Simulation summary

Within r²SCAN+rVV10 with PBEsol's Born charges and ε∞, anatase-phase TiO2 with 1 Pb substituted for Ti and 2 H inserted interstitially in a cell of 8 formula units (lowest-energy arrangement identified, zero stress, space group P2, ideal anatase setting with a ≤ b, monodomain, clamped (constant-strain) response at 0 K) (remark: this method missed its lab check) is found to have a permittivity between fields of ±1 MV/cm (along b) of 35.8, a polarization induced by 1 MV/cm (along b, in the stiffer sense) of 3.07 μC/cm², an energy density stored at 1 MV/cm (along b, in the stiffer sense) of 1.53 J/cm³, a polarization induced by 1 MV/cm (along b, in the softer sense) of 3.10 μC/cm² and an energy density stored at 1 MV/cm (along b, in the softer sense) of 1.54 J/cm³.